Computed values

NiTaNa2Se4 (space group C2/c), (100) face; r2SCAN+rVV10 (remark: perhaps lowered by a distortion); surface energy σ: 0.22 J m⁻²
LaMgNi2 (space group Pnma), (102) surface, no spin; r2SCAN meta-GGA; surface energy σ: 1.03 J m⁻²
TlHf4N2 (space group Cmcm), (023) face; r2SCAN meta-GGA (remark: perhaps lowered by a distortion); surface energy σ: 1.60 J m⁻²
Nb6SrO16 (space group Amm2), (031) face; r2SCAN meta-GGA; surface energy σ: 0.95 J m⁻²
HgPdP2O7 (space group C2/c), (20-1) surface; r2SCAN meta-GGA; surface energy σ: 0.60 J m⁻²
TaV2C (space group P63/mmc), (10-11) surface; r2SCAN meta-GGA; surface energy σ: 2.75 J m⁻²
Cs2Sr2C3O9 (space group I2_13), (111) face; r2SCAN+rVV10 (remark: may be polar); surface energy σ: 0.67 J m⁻²
PaB12 (space group Fm-3m), (210) face; r2SCAN+rVV10; surface energy σ: 3.40 J m⁻²
Fe2VB4 (space group Immm), (112) face; r2SCAN meta-GGA; surface energy σ: 2.32 J m⁻²
InHg3I4 (space group Cmcm), (010) face; r2SCAN+rVV10; surface energy σ: 0.20 J m⁻²
AlCo2Lu2 (space group Immm), (114) face; r2SCAN meta-GGA; surface energy σ: 1.56 J m⁻²
InAu6Mg3 (space group P2_1/m), (10-1) face; DFT (PBEsol); surface energy σ: 0.92 J m⁻²
GeTe3 (space group Pmm2), (111) face; r2SCAN+rVV10; surface energy σ: 0.34 J m⁻²
RuWTa3 (space group Cmcm), (150) face; r2SCAN meta-GGA; surface energy σ: 3.30 J m⁻²
ZrSc5C4 (space group C2/m), (100) face; r2SCAN meta-GGA; surface energy σ: 1.12 J m⁻²
Ag8In7WTe8Se8 (space group C2), (110) surface; r2SCAN+rVV10; surface energy σ: 0.38 J m⁻²
Ti3S (space group Cmcm), (130) surface; r2SCAN meta-GGA; surface energy σ: 1.77 J m⁻²
Nb5B6 (space group Cmmm), (081) surface; r2SCAN meta-GGA; surface energy σ: 3.13 J m⁻²
Ga2Cu2Te3S (space group C2), (11-1) face; r2SCAN+rVV10; surface energy σ: 0.50 J m⁻²
V2Ta Laves phase (space group Fd-3m), (331) face; r2SCAN meta-GGA; surface energy σ: 3.00 J m⁻²
AlAgMg (space group Amm2), (100) face; r2SCAN meta-GGA; surface energy σ: 1.01 J m⁻²
Zr4BN (space group Imma), (110) face; r2SCAN meta-GGA; surface energy σ: 1.72 J m⁻²
WSrBa2O6 (space group R-3), (01-12) face; r2SCAN meta-GGA; surface energy σ: 0.89 J m⁻²
AlCo2 (space group P-3m1), (01-12) face; r2SCAN meta-GGA; surface energy σ: 2.22 J m⁻²